Q: What does CHGNet 0.3.0 (machine-learned potential) give for Cl2 Cs1 Rb1 (P4/mmm, No. 123)?
A: The mixing energy relative to CsCl and RbCl in the Fm3̄m structure is 7.609 meV atom⁻¹.

Task: estimate the PBEsol+D3 result for CsRb3Cl4 (Pm-3m) (remark: doubtful: it includes the strain energy of another functional's geometry).
Answer: mixing energy relative to CsCl and RbCl in the Fm3̄m structure 10.24 meV atom⁻¹